compound; symmetry; theory; density of states at the Fermi level [per eV per atom]
Sr2AgGa4Sn3; P-4m2; r2SCAN meta-GGA; 0.36
Ba3Mg7Ga4; C2/m; r2SCAN meta-GGA; 0.53
Ca2Cu3; Immm; r2SCAN meta-GGA; 0.46
Y5Ru4Cu; P4/mmm; r2SCAN meta-GGA; 0.51
YNi6Ge4; P-6m2; r2SCAN meta-GGA; 0.57
V6CoRh; Pm-3; r2SCAN meta-GGA; 0.57
CaLa2Ag3; P4/mmm; r2SCAN meta-GGA; 0.80
La2CoRhSi4; Amm2; r2SCAN meta-GGA; 0.49